Calculated properties

Task: estimate the ωB97X-D3(BJ) result for the initial complex of MoBr4 with SiH(CH3)3 on the gas-phase ligand-exchange pathway to MoHBr3 + SiBr(CH3)3 (multiplicity = 3).
Answer: Si–Br distance (bond formed in the reaction) 3.67 Å and MBO(Si–Br) for the bond formed during the reaction 0.02

Task: estimate the ωB97X-D3(BJ) result for the initial complex of SiBr(CH3)3 with Al(CH3)3 on the gas-phase ligand-exchange pathway to Si(CH3)4 + Al(CH3)2Br (multiplicity: singlet).
Answer: Si–Br distance (bond broken in the reaction) 2.28 Å, Mayer bond order of the Si–Br bond broken in the reaction 0.92, Al–C distance (bond broken in the reaction) 1.97 Å, Mayer bond order of the Al–C bond broken in the reaction 1.04, Si–C distance (bond formed in the reaction) 4.00 Å and MBO(Si–C) for the bond formed during the reaction 0.00